{"formula": "Mg3Cu5O8", "sg": "No. 6", "xc": "DFT (PBEsol)", "formation enthalpy [eV atom⁻¹]": -1.31}
{"formula": "CaCu5-type LaCu5", "xc": "DFT (LDA)", "density of states N(E) averaged over approximately E_F ± 0.2 eV [states/eV per atom]": 0.693}